Calculations on Li₄AgCl₃Br₂ (space group Immm) with r²SCAN (remark: doubtful: it includes the strain energy of another functional's geometry) yield an E_form of -1.67 eV per atom.
Calculations on L10 MgIn with GGA-PBE yield an E_form of -0.10 eV per atom.
With PET-MAD-S 1.6+D3(BJ) (machine-learned potential), we obtain for a sheet of In3Se2S (space group Cm) (1 layer) an E_form of -0.63 eV per atom.
With GGA-PBEsol, we obtain for BaNi₂As₂ (space group C2/m) an E_form of -0.68 eV per atom.
With GGA-PBE, we obtain for HfZrTiN₃ (space group Imm2) an E_form of -1.71 eV per atom.
Calculations on a two-dimensional structure of In₃GaS₄ with DFT-LDA (remark: doubtful: it includes the strain energy of another functional's geometry) yield an E_form of -0.59 eV per atom.
With r²SCAN, we obtain for wurtzite AlAs (space group P63mc) an E_form of -0.63 eV per atom. Experimentally, AlAs (zincblende, F-43m) has a formation enthalpy of -116.3 kJ/mol (300 K).
Calculations on InGa₄Al₃Sb₆As₂ (space group Pm) with GGA-PBE (remark: doubtful: it includes the strain energy of another functional's geometry) yield an E_form of -0.19 eV per atom.
With r²SCAN+D3(BJ), we obtain for GeSSe (space group P2₁/m) (remark: doubtful: it includes the strain energy of another functional's geometry) an E_form of -0.25 eV per atom.
With MACE-MPA-0 (machine-learned potential), we obtain for Rb₃KHg₂O₄ (space group Amm2) an E_form of -1.15 eV per atom.
Calculations on Ti₄C₃N (space group R3̄m) with PET-MAD-S 1.6 (machine-learned potential) yield an E_form of -1.31 eV per atom.
With revPBE, we obtain for Ti₂IrNiSi₂ (space group P2₁/m) (remark: doubtful: it includes the strain energy of another functional's geometry) an E_form of -0.89 eV per atom.
With PBE+D3(BJ), we obtain for a two-dimensional structure of HfSn₂S₅Se (space group Cm) (thickness 1 layer) an E_form of -0.78 eV per atom.
With rSCAN, we obtain for GaAlNP (space group Pmc2₁) (remark: doubtful: it includes the strain energy of another functional's geometry) an E_form of -0.68 eV per atom.
With MACE-MPA-0+D3(BJ) (machine-learned potential), we obtain for Ge₂PbSiN₄O₂ (space group P1) an E_form of -0.66 eV per atom.
With GGA-PBE, we obtain for Al₂GaBNP₃ (space group Amm2) (remark: doubtful: it includes the strain energy of another functional's geometry) an E_form of -0.48 eV per atom.
Calculations on Cs₅Sr₂Bi₂Sb (space group I4mm) with GGA-PBE yield an E_form of -0.55 eV per atom.
Calculations on Mo₃Al (space group Immm) with PET-MAD-S 1.6 (machine-learned potential) yield an E_form of -0.15 eV per atom.
With GGA-PBE, we obtain for ZrTiSi2 (space group Pmn21) (remark: doubtful: it includes the strain energy of another functional's geometry) an E_form of -0.83 eV per atom.
Calculations on Ta₃Co₃Ge₂Si (space group P6̄2m) with GGA-PBEsol yield an E_form of -0.49 eV per atom.
Calculations on a two-dimensional structure of WMoO₆ (space group Pm) (thickness 1 layer) with rev-vdW-DF2 yield an E_form of -2.12 eV per atom.
Calculations on LaSiGeTaO₈ (space group I4̄m2) with GGA-PBE (remark: doubtful: it includes the strain energy of another functional's geometry) yield an E_form of -2.55 eV per atom.
Calculations on MgSn₂GeO₄ (space group Pm) with r²SCAN+rVV10 yield an E_form of -1.62 eV per atom.
With LAK, we obtain for rock-salt PbTe (space group Fm-3m) (remark: doubtful: it includes the strain energy of another functional's geometry) an E_form of -0.44 eV per atom. As measured, PbTe (Fm-3m) has a formation enthalpy of -73.2 kJ/mol (B1, 298 K).